First-principles data

compound & symmetry & system & method & remark & result \\
\hline
Zn substituting for Ti at the (131) twin boundary in C54 TiSi2 & - & substituting for Ti 2.6 Å from the boundary plane, one solute atom per 0.73 nm², with a the shortest axis and c the longest & r2SCAN meta-GGA & not checked against measurements & E$_{seg}$ relative to a substitutional site in bulk TiSi$_{2}$ (negative if bound) 0.04 eV \\
WS$_{2}$ in the monolayer limit & - & one impact of a neutral 15 eV Ar atom, normal incidence, aimed at a point 0.1 Å from the middle of the widest gap between the top atoms, trajectory passing 1.73 Å and 1.87 Å from two topmost S atoms, slab at 0 K, at peak force on the projectile & r2SCAN molecular dynamics & one trajectory, not a mean & projectile force F$_{proj}$ 12.5 eV/Å; distance between the projectile and the nearest S atom 2.12 Å; projectile depth below the topmost host atom (negative if above) -0.85 Å; projectile kinetic energy E$_{k}$ 4.85 eV \\
Re(0001) with 3.8 F per nm² on its terrace & - & etch step *ReF4 + *F → ReF5(g) (the Re is an adatom, and takes F from the terrace), 1.05 nm² cell & RPBE//r2SCAN+rVV10 & not checked against measurements & surface reaction energy before product desorption 1.22 eV; ΔE$_{reaction}$ (product adsorbed, most stable form found) 0.55 eV \\
the reaction CH3CH2I* → CH2CH2I* + H* on Ru(0001) precovered with 1.3 dmbd per nm² & - & 1.59 nm² cell, dmbd: 2,3-dimethylbutadiene & r2SCAN+rVV10//rev-vdW-DF2 & the same calculation in rev-vdW-DF2 missed its lab check on clean surfaces' barriers; a reactant or product has no intact minimum; further bonds break past the saddle & transition-state energy relative to the adsorbed reactant 0.18 eV \\
the aqueous equilibrium [Ge(C2H3O2)(OH)5]²⁻ + C2H4O2 ⇌ [Ge(C2H3O2)2(OH)4]²⁻ + H2O & - & ligand, in any protonation state: acetate & r2SCAN-D4/SMD//B3LYP-D4 with no outer waters & not checked against measurements, and ωB97M-V/SMD's mean absolute error on binding constants is 9.3 log units & common logarithm of the reaction equilibrium constant at 25 °C 4.1 \\
amorphous gallium zinc oxide with an atomic Ga:Zn ratio of 1:1 & - & Zn atom (neighbours O at 1.87, 1.96 and 1.96 Å; nearest metal Zn at 2.91 Å; 2.21 Å from the defect) at an O vacancy holding one H (charge 0; as H on metal; the missing O was bonded to 2 Ga and 2 Zn; nearest metals Ga at 1.7 Å, Ga at 1.9 Å, Zn at 2.2 Å, Zn at 2.4 Å and Zn at 3.5 Å) & HSE06 on r2SCAN geometries & a learned potential made the glass; this form is never the stable one in HSE06 & local s spin magnetization inside the PAW sphere 0.014 electrons; p spin population ρ$_{p}$ inside the atom's PAW sphere 0.025 electrons; d contribution to the atomic spin moment inside the PAW sphere 0.017 electrons \\
monoclinic HfO$_{2}$ ($\bar{1}$11) surface after fluorination (18.3 × 10¹⁴ F atoms/cm²) & - & surface Hf atom (bonded to 4 F and 4 O; 2.2 Å below the adsorbate-free surface's top heavy atom) beside intact adsorbed SiH3(NiPr2), adsorbed at a surface density of 0.76 × 10¹⁴ per cm² & HSE06 ΔSCF on r2SCAN+rVV10 geometries & its lab check passed, but had no case like this; the surface is metastable, as it has a lower form; a bond of the surface opens; less sure, as electrons probably drifted into a level that the hole pulls down; less sure for a transition metal in a compound & ΔBE(Hf 4f7/2) vs. the substrate peak 1.00 eV \\
cyclo[C(CH$_{3}$)(SiCl)CHCHCHCH] adsorbed on Si-terminated ZrSi$_{2}$(021) (axes c < a < b) & - & - & rev-vdW-DF2 & - & adsorbate net charge from Bader charge analysis -0.95 e; work-function difference between the surface with and without the adsorbate, one adsorbate per 0.92 nm² -0.47 eV; highest harmonic vibrational frequency of the adsorbate 3125 cm^-1 \\
Mg_6 cluster supported on a MoSe$_{2}$ monolayer & - & unreacted on the surface & HSE06+D3(BJ)//r2SCAN+rVV10 & the same calculation in r2SCAN+rVV10 missed its lab check; a larger cell may hold a lower, longer shape; rests on an intact structure that is metastable against reacting with the surface & heaped or upright minus flat-lying energy difference 0.29 eV \\
cubic InAl$_{3}$P$_{4}$ & P$\bar{4}$3m, #215 & S$_\text{P}$ defect, ordered structure, atoms exchanged with the bulk elements & HSE06 hybrid DFT & not checked against measurements & formation energy ΔE$_{f}$ with the Fermi level at the center of the bandgap -0.54 eV; preferred defect charge q with the electron chemical potential at mid-gap 1 e; formation energy at the VBM for charge state +1 -1.74 eV \\
reaction HF* → F* + H* on Si-terminated IrSi(011) (axes b < a < c) precovered with 10.2 F per nm² & - & surface cell area 1.57 nm² & harmonic transition-state theory on r2SCAN+rVV10//rev-vdW-DF2 & the same calculation in rev-vdW-DF2 missed its lab check on clean surfaces' barriers; the layer has a lower arrangement that the search missed; the surface itself rearranges; counts from the reactant's rearranged layer; the search may have missed a lower arrangement of the layer; may include a further rebuilding of the surface & decadic logarithm of the reactive sticking coefficient at 300 °C in the absence of blocking by the layer -5.2 \\
HF-mediated Al–N bond scission in the AlN model cluster Al(OH)$_{2}$(H$_{2}$O)-NH$_{2}$ in water & - & with 3 extra explicit water molecules and 1 M etchant, route where the new group first attaches to the metal & PBE0-D3(BJ)/SMD//B3LYP-D4 & this method missed its lab check; the metal has fewer neighbors than in many solids, so may react far more easily than its film; the metal may hold too few waters; ωB97M-V's barriers on metals are below measured ones & activation free energy at 25 °C (largest rise from the reactants or any earlier minimum) 30.7 kJ/mol; per-bond log10 TST rate (rate in s⁻¹) for 1 M etchant at T = 25 °C 7.4 \\